Calculated properties

Within r²SCAN, Mg2CdP2 (space group P3m1) is found to have a hole eff. mass (directional harmonic avg.) of 0.336 m_0.

Within HSE06, AlPOTeSe2 (space group P1) is found to have a V/N of 26.4 Å³ per atom.

Within HSE06, BaPb2V6O18 (space group C2) is found to have a calculated energy gap of 4.07 eV.

Within GGA-PBEsol, Ni3Al2Bi (space group P-6m2) is found to have an elastic stiffness c33 of 255.2 GPa, an elastic stiffness c44 of 43.94 GPa, a ν_VRH of 0.313, a longitudinal acoustic velocity (polycrystalline average) of 5.089 km s⁻¹, a S-wave velocity of the polycrystalline material of 2.657 km s⁻¹ and a θD from elastic constants of 355.2 K.

HfZrNi4 (space group F-43m) was studied in r²SCAN, where its length of lattice vector a equals 6.890 Å, its theoretical density equals 10.25 g/cm^3 and its mean distance to the closest neighbouring atom equals 2.573 Å.

Within LDA, ZrFe2Ga (space group Fm-3m) (on the lattice of TiFe2Ga) (remark: doubtful: a control may not isolate what it is meant to, or may not be quite as described) is found to have a total magnetic moment per atom of 0.16 μB/atom.

Within MACE-MPA-0 (machine-learned potential), Mn2VO4 (space group C2/m) (remark: not the ground state) is found to have a V/N of 13.0 Å³ per atom.

Within HSE06, GeTe (space group Pnma) (remark: doubtful: it includes the strain energy of another functional's geometry) is found to have an energy per atom referenced to the R3m structure of 21.51 meV per atom.

SrMnF6 (space group R-3m) was studied in HSE06, where its minimum optical phonon frequency ω_min at the Γ point (imaginary modes negative) equals 12.37 cm⁻¹.

Within GGA-PBEsol, Au2AgSn2 (space group P3m1) is found to have a mean density of states in a window of roughly ±0.2 eV centred on EF of 0.360 states/eV per atom, a direction-averaged Drude plasma frequency of 6.432 eV, a basal-plane Drude plasma energy ħω_p of 6.851 eV, an intraband plasma energy for polarisation parallel to the c axis of 5.498 eV, a direction-averaged resistivity scaling figure of merit (ρ0λ) of 12.61 10⁻¹⁶ Ω m² and a ρ0λ within the basal plane of 11.29 10⁻¹⁶ Ω m².

Within B1WC, KAuI2 (space group C2/m) (on the lattice of TlAuI2) (remark: without LO-TO splitting) is found to have a highest optical phonon frequency at Γ of 213 cm⁻¹.

Within r²SCAN, Mg3Sc4Rh (space group P4/mmm) (remark: doubtful) is found to have a total magnetic moment per atom of 0.04 μB/atom.

Within r²SCAN, Pt5Cu (space group P-62m) is found to have a ρph(300 K) in the ab plane of 36.18 micro-ohm cm, a phonon-limited resistivity along the c axis at 300 K of 60.74 micro-ohm cm, a total EPC strength λ of 0.946 and an electron mean free path (EMFP) at 300 K of 2.261 nm.

In3Al2Ga2SbAs6 (space group Cm) was studied in r²SCAN, where its hole eff. mass (directional harmonic avg.) equals 0.134 m_0, its maximum zone-centre vibrational frequency of the computational cell equals 344.8 cm⁻¹ and its alloy formation enthalpy from the Cm parent compounds In3Ga4SbAs6 and In3Al4SbAs6 equals -1.648 meV per atom.

Hg3ZnSTe3 (space group Amm2) was studied in HISS, where its V/N equals 30.6 Å³ per atom.

SnSeS4 (space group P2/m) was studied in rVV10, where its V/N equals 22.7 Å³ per atom.

Within GGA-PBEsol, In2TeMoO8 (space group Cmmm) is found to have a V/N of 12.5 Å³ per atom.

BaSr3H6Br2 (space group Cm) was studied in HSE06, where its calculated energy gap equals 3.00 eV.

Within PBEsol+D3(BJ), BaZnO2 (space group Cmcm) (+2% equibiaxial strain in (010), other strain components zero) is found to have a total energy per atom referenced to zero strain of 8.692 meV per atom and an average in-plane stress (σxx + σyy)/2 (tensile > 0) of 4.382 GPa.

Within PET-MAD-S 1.6 (machine-learned potential), Mg5PdAl (space group P4/mmm) is found to have an elastic stiffness c44 of 34.80 GPa, a ν_VRH of 0.275, a longitudinal acoustic velocity (polycrystalline average) of 5.389 km s⁻¹, a S-wave velocity of the polycrystalline material of 3.001 km s⁻¹ and a θD from elastic constants of 364.6 K.

Within GGA-PBEsol, RuPt2AgAl2 (space group P-4m2) is found to have a V/N of 17.3 Å³ per atom.

La3Au3SbAs2H3 (space group R3) was studied in r²SCAN (remark: without LO-TO splitting), where its highest optical phonon frequency at Γ equals 1309 cm⁻¹.

CsInZrF6 (space group C2) was studied in WC (remark: doubtful: it includes the strain energy of another functional's geometry), where its ΔHf equals -3.10 eV atom⁻¹.

Within optB88-vdW, CaIn2Sn2 (space group P-3m1) (at the lattice parameters of CaIn2Ge2) is found to have a mean density of states in a window of roughly ±0.2 eV centred on EF of 0.193 states/eV per atom.

K2BaPtO4 (space group I-4m2) was studied in HSE03, where its minimum optical phonon frequency ω_min at the Γ point (imaginary modes negative) equals 60.14 cm⁻¹.

Pb3HgSTe3 (space group Amm2) was studied in GGA-PBEsol, where its hole eff. mass (directional harmonic avg.) equals 0.120 m_0, its G_VRH equals 17.33 GPa, its Young's modulus (Voigt–Reuss–Hill average) equals 44.15 GPa, its ν_VRH equals 0.274 and its longitudinal acoustic velocity (polycrystalline average) equals 2.616 km s⁻¹.

Na3TeO3F3 (space group R3) was studied in MS0, where its ΔHf equals -2.05 eV atom⁻¹.

NbMo2Cu (space group P4/mmm) was studied in GGA-PBEsol, where its mean density of states in a window of roughly ±0.2 eV centred on EF equals 0.716 states/eV per atom, its average Fermi velocity equals 5.437 10⁵ m/s, its G_VRH equals 39.84 GPa, its Young's modulus (Voigt–Reuss–Hill average) equals 112.8 GPa, its elastic stiffness c11 equals 253.7 GPa and its elastic stiffness c12 equals 252.2 GPa.

YBO3 (space group P21/m) was studied in r2SCANh, where its calculated energy gap equals 5.95 eV.

Within HSE06, PtCoO2 (space group R-3m) (pressurized to 5 GPa) is found to have a mean density of states in a window of roughly ±0.2 eV centred on EF of 0.062 states/eV per atom.

InAl3N4 (space group P3m1) (under uniaxial strain of +1% in the [0001] direction) was studied in GGA-PBEsol, where its minimum optical phonon frequency ω_min at the Γ point (imaginary modes negative) equals 94.11 cm⁻¹, its mean κ_lat (T = 300 K) equals 88.93 W m-1 K-1, its lattice thermal conductivity perpendicular to the c axis at 300 K equals 113.3 W m-1 K-1, its lattice thermal conductivity in the c direction at 300 K equals 40.12 W m-1 K-1 and its average lattice thermal conductivity of the isotopically pure crystal at 300 K equals 89.42 W m-1 K-1.

Within MACE-MPA-0 (machine-learned potential), MgAg2GeSe4 (space group I-42m) is found to have a ΔHf of -0.46 eV atom⁻¹.